DFT results

unsupported 6-cation-layer (101) slab cleaved from ferroelectric o-ZrO2 (Pca21), polar axis c, with 1 × (OH⁻ added on the positive face and H⁺ added on the negative face) per 37 Å² cell by r²SCAN+rVV10 (remark: not checked against measurements) => mean bond length in cation plane 1 from the P+ surface 2.085 angstrom, mean bond length in cation plane 2 from the P+ surface 2.175 angstrom, mean bond length in cation plane 3 from the P+ surface 2.159 angstrom, mean bond length in cation plane 4 from the P+ surface 2.150 angstrom, mean bond length in cation plane 5 from the P+ surface 2.140 angstrom, mean bond length in cation plane 6 from the P+ surface 2.078 angstrom
dimolybdenum nitride (Mo2N) (space group I41/amd), V_Mo^0, rich limits set by the pure elements or spontaneous vacancies, ignoring other compounds by PBEsol on r²SCAN geometries (remark: not checked against measurements; the host's order may not be its lowest; the perfect host can distort, which makes this less sure) => E_f (Mo-rich) 0.43 eV, E_f (N-rich) 0.13 eV
isolated neutral Se–Te atom pair, lowest electronic state found, classical scattering by the repulsive part of the potential, by centre-of-mass energy by scalar-relativistic ωB97M-V (remark: not checked against measurements) => diffusion cross section at 100 eV 5.04 Å², diffusion cross section at 300 eV 3.15 Å², diffusion cross section at 1000 eV 1.75 Å², diffusion cross section at 3000 eV 0.914 Å²
the reaction HCOOH* → HCOO* + H* on Mo(110) precovered with 2.7 CH2CHCH2 per nm², 1.12 nm² cell by harmonic transition-state theory on r²SCAN+rVV10//rev-vdW-DF2 (remark: the same calculation in rev-vdW-DF2 missed its lab check on clean surfaces' barriers; the barrier may be too high, as the path starts above the reactants' lowest state; any barrier to entering the layer is left out) => log10 of the reactive sticking probability at 300 °C, assuming no blocking by the layer 0.0
Sn-O bond breaking (Sn-oxo resist model cluster: Sn(CH3)(OH)2-OSn(OH)2CH3, reagent: H3PO4, solvent: water), 3 further explicit waters, etchant at 1 mol/L, a path on which the metal first binds the new group by LC-ωPBE-D3(BJ)/SMD//B3LYP-D4 (remark: this method missed its lab check; no saddle was found, so a constrained structure stands in for it; includes the metal's uptake of water; the metal may hold too few waters; forms with a further bridge, which can be much lower, were left out) => ΔG of TS1 for Sn-O bond formation at 25 °C with respect to the separate reactants -17.6 kJ mol⁻¹, relative Gibbs energy of TS3 (Sn-O scission, 25 °C, separated reactants = 0) -28.1 kJ mol⁻¹
copper (Cu) (space group Fm-3m), step running along the [010] direction on the (100) facet, unreconstructed, one layer high, from the vicinal (401) surface with terraces 7.1 Å wide by r²SCAN+rVV10 on rescaled PBEsol geometries (remark: this method missed its lab check) => formation energy per step-edge period 327 meV, ledge energy per unit length 91.6 meV/Å
ion-pair production in the gas phase (e + PH2Br → PH2⁺ + Br⁻ + e) by ωB97M-V//ωB97X-D3(BJ) (remark: not checked against measurements) => thermochemical threshold at 0 K 9.16 eV
clean Ge(001)-(2×1) with a top layer of Si, reaction BH3(g) → BH2* + H* (dissociative adsorption) at the two atoms of one dimer (bare Si and bare Si), 2.56 nm² cell by r²SCAN+rVV10 => difference in zero-point energy between the product and the separated reactants (product minus reactants) 0.07 eV
amorphous In-Ga-Zn oxide (In:Ga:Zn = 3:1:2), O atom (bonded to 2 In and 1 Ga; 3.16 Å from the defect) at interstitial H (charge -1; as a hydroxyl; nearest metals Ga at 2.4 Å, In at 2.6 Å, In at 2.7 Å, Zn at 3.3 Å and In at 3.6 Å) by DFT (r2SCAN) (remark: such values missed their lab check; a learned potential made the glass; it may ionize in a larger cell; metals trap two of the electrons, and in HSE06 such forms are almost never as stable as charge +1) => oxygen-17 quadrupolar coupling C_Q 5.75 MHz, asymmetry parameter η of the electric field gradient tensor 0.65
non-crystalline In–Ga–Zn oxide with [In]:[Ga]:[Zn] = 4:2:3, O atom (bonded to 1 In and 2 Ga; 1.99 Å from the defect) at interstitial H (charge -1; as a hydroxyl; nearest metals Zn at 2.4 Å, Zn at 2.4 Å, Ga at 2.5 Å, Zn at 2.6 Å and Ga at 2.8 Å) by DFT (r2SCAN) (remark: not checked against measurements; a learned potential made the glass; it may ionize in a larger cell; metals trap two of the electrons, and in HSE06 such forms are almost never as stable as charge +1; without the cell's charged background, about 0.2 eV higher per unit of positive charge; with the core hole its sign may differ) => O 1s XPS binding energy shift (initial-state approximation) referenced to the mean of all O sites in the defect-free film 0.12 eV, initial-state ΔBE(O 1s) vs. the same atom without the defect 0.30 eV
zirconium trialuminide (Al3Zr) (space group I4/mmm), Ni_Al, the 4e Al site, D023 structure by DFT (r2SCAN) => relaxation volume in a 200-site supercell -3.1 Å³, distance from the point-defect atom to the closest aluminum atom 2.55 angstrom, distance of the Ni defect atom from the centre of its site 0.48 angstrom, QTAIM charge of the Ni defect atom -1.62 e
amorphous Al2O3 with 7.2 OH/nm², reaction O-H* + AlMe3 → O-AlMe2* + CH4 (AlMe3 = trimethylaluminium) at a full inhibitor layer of acetic acid (bound by AcOH + OH* → C2H3O2* + H2O; 5.4 per nm²), less one molecule per cell,, 1.11 nm² cell by HSE06-D3(BJ)//r²SCAN+rVV10 (remark: not checked against measurements; one patch of a glass that a learned potential made; the reference layer relaxed to a lower form; the slab has a lower form) => reaction energy to the adsorbed products, relative to the separated reactants -2.40 eV, ΔE_rxn (separated reactants → separated products) -2.27 eV